Ag2LaMg3 (space group P6/mmm) / r²SCAN / calculated band gap: 0.00 eV
Na2S4W (space group I-42m) / r2SCAN+rVV10 / field gradient Vzz (S): -1.22 ×10²¹ V/m² / field gradient's asymmetry (S): 0.90 / quadrupole coupling size (S): 2.05 MHz / highest NQR line (S): 1.16 MHz
AlCu5 (space group Cmmm) / r²SCAN / permittivity at 633 nm (ε1): -13 / permittivity at 633 nm (ε2): 3.6
Cu2LaSn (space group Pmmn) / r²SCAN / interband ε2 (0.5 eV): 31 / interband ε2 (0.75 eV): 34 / interband ε2 (1 eV): 34 / interband ε2 (1.25 eV): 31 / interband ε2 (1.5 eV): 21 / interband ε2 (2 eV): 14
Ca2Cu4Ge3Pt (space group P-4m2) / r²SCAN / electrons per atom (filled shells, Ge 4p): 3.5 / band centre from the Fermi level (filled shells, Ge 4p): -3.04 eV
Al3Ge2Nb3Ni (space group P-62m) / r²SCAN / volume: 15.2 Å³ per atom
La2CoPdC (space group P4/mmm) / r²SCAN / shear modulus: 36.2 GPa / Young's modulus: 96.2 GPa / Poisson ratio: 0.33 / density: 7.35 g/cm³ / hydrostatic bulk modulus: 92.5 GPa / universal anisotropy index: 3.2
H8KN4Y (space group C2/c) / r²SCAN / field gradient Vzz (K): 2.08 ×10²¹ V/m² / field gradient's asymmetry (K): 0.59 / quadrupole coupling size (K): 3.04 MHz / highest NQR line (K): 1.60 MHz / field gradient Vzz (Y): -2.79 ×10²¹ V/m² / field gradient's asymmetry (Y): 0.81